Computed values

formula & system & theory & ground-state spin multiplicity \\
\hline
gaseous SeO(OH)⁻ & anion of: hydroxooxoselenium & ωB97M-V//ωB97X-D3(BJ) & 1 \\